Computed values

Rb2CrF5 (P4/mmm, tetragonal), biaxial ε∥ = +4.5%, (001) plane by HSE03 → net spin moment 0.00 μB per atom
CoPd5 (Cmmm, orthorhombic) by LDA → net spin moment 0.60 μB per atom
CoRuF6 (R-3, rhombohedral), pressurized to 3 GPa by r2SCAN → net spin moment 0.62 μB per atom
ZrFe4Au (F-43m), -1.5% biaxial strain in the (001) plane, other dimensions held by r2SCAN → net spin moment 1.52 μB per atom
Gd3GaC (Pm-3m, cubic) by PBEsol → net spin moment 4.24 μB per atom
Rh3Co (Pm-3m, cubic) by OFR2 → net spin moment 0.74 μB per atom
alpha-TiBr3 by HSE06+D3(BJ) → net spin moment 0.25 μB per atom
Mg2Sc2Co (I4/mmm, tetragonal) by r2SCAN → net spin moment 0.22 μB per atom
CaCr2As2 (P-3m1, trigonal) by r2SCAN (remark: not the ground state) → net spin moment 1.60 μB per atom
VCrNi10 (C2/m) by LDA+SOC → net spin moment 0.08 μB per atom
VWS2Te2 (P3m1, trigonal) by BEEF-vdW → net spin moment 0.14 μB per atom
hexagonal Gd2O2S (P-3m1) by HISS → net spin moment 2.80 μB per atom